Computed values

crystal  symmetry  functional  result
rhombohedral La₃Rh₂Ir₇  R3̄m  r²SCAN  DOS at the Fermi level (SOC included) 0.77 per eV per atom; binding energy per atom relative to free atoms (SOC included) 6.18 eV/atom
orthorhombic WRuAl  Cmcm  r²SCAN  DOS at the Fermi level (SOC included) 0.37 per eV per atom; binding energy per atom relative to free atoms (SOC included) 6.19 eV/atom
orthorhombic Ba₃Pt₄Sn₄  Immm  r²SCAN  DOS at the Fermi level (SOC included) 0.52 per eV per atom
GdFe6Sn6  Cmcm  r²SCAN  DOS at the Fermi level (SOC included) 0.41 per eV per atom
tetragonal NbW₄Si₁₀  I4/mmm  r²SCAN  DOS at the Fermi level (SOC included) 0.15 per eV per atom; binding energy per atom relative to free atoms (SOC included) 5.87 eV/atom
NbMoPt14  P4/mmm  r²SCAN  DOS at the Fermi level (SOC included) 0.90 per eV per atom
orthorhombic La₂Pt₄Al₃  Cmce  r²SCAN  DOS at the Fermi level (SOC included) 0.46 per eV per atom; binding energy per atom relative to free atoms (SOC included) 5.48 eV/atom
orthorhombic Y₂Au₃Ga₅  Cmc2₁  r²SCAN  DOS at the Fermi level (SOC included) 0.30 per eV per atom
tetragonal Mg₃AuZn₂  P4/mmm  r²SCAN  DOS at the Fermi level (SOC included) 0.29 per eV per atom
Sr3Ir2Sb4  C2/m  r2SCAN+rVV10  DOS at the Fermi level (SOC included) 0.40 per eV per atom
monoclinic Hf₂Zr₃TaN₆  C2/m  r²SCAN  DOS at the Fermi level (SOC included) 0.35 per eV per atom; binding energy per atom relative to free atoms (SOC included) 7.19 eV/atom
tetragonal Ca₂AuZn₄Ge₃  P4̄m2  r²SCAN  DOS at the Fermi level (SOC included) 0.24 per eV per atom